{"formula": "tetragonal Lu2ScAlO6", "sg": "I4/m", "xc": "PBE", "calculated min. direct gap [eV]": 3.708}